{"formula": "MoCrTlF₆", "sg": "C2/c, No. 15", "xc": "r2SCAN+U", "mean spins with what they induce (Cr) [μB]": 4, "mean spins with what they induce (Mo) [μB]": 3}
{"formula": "nickel orthotitanate", "sg": "Fd-3m, No. 227", "xc": "r2SCAN+U", "mean spins with what they induce (Ni) [μB]": 2}